First-principles data

| compound | space group | system | theory | valence band maximum below the vacuum level [eV] |
|---|---|---|---|---|
| As1 Ca1 Zn1 | C2/m, monoclinic | (010) facet, 8.4 Å film | r²SCAN | 3.38 |
| H1 K1 S1 | R3m, rhombohedral | (11-20) facet, 4.9 Å film | mBEEF | 5.42 |
| Al5 As3 P2 | C2, monoclinic | (100) facet, 8.8 Å film | BEEF-vdW | 5.17 |
| Hf3 Pt2 Se10 | C2/m, monoclinic | two-dimensional crystal, 1 layer | HSEsol | 5.83 |
| B2 La1 N1 Rh2 | I4/mmm, tetragonal | (100) facet, 3.9 Å film | r²SCAN | 3.96 |
| HfS2 | R-3m | sheet, 2 layers | HSE06+D3 | 6.98 |
| 4H-AgI | - | two-dimensional crystal, 1 layer | r2SCAN+D3(BJ) | 5.97 |
| zircon-type GdVO4 | - | (100) facet, 3.6 Å film | HSE12s | 8.30 |
| Ga1 In2 Sb3 | Imm2, orthorhombic | (010) facet, 13.5 Å film | LDA | 4.52 |
| Ge1 Se3 Sn1 | P21/c, monoclinic | two-dimensional crystal, 1 layer | HISS | 6.01 |
| cubic Cs2NaAlF6 | Fm-3m, cubic | (110) facet, 6.1 Å film | r²SCAN | 7.26 |
| Cd2 Se5 Zn3 | R3m, rhombohedral | (11-20) facet, 4.1 Å film | SOGGA | 5.77 |